Computed values

MS-PBEl run on Sc6MnZnN2 (R32) finished: calculated bandgap = 0.0 eV
r2SCAN+rVV10 run on Mo3VSe8 (Imm2) finished: average volume per atom = 21 Å3/atom